Simulation summary

Hf2Si3N5 in I4/mmm, #139 by GGA-PBEsol => density 8.341 g/cm³, mean distance to the nearest neighbour 1.893 Å, lattice constant a 2.918 Å, lattice constant c 23.90 Å, mean distance from the Si site to its 6 nearest neighbours 2.020 Å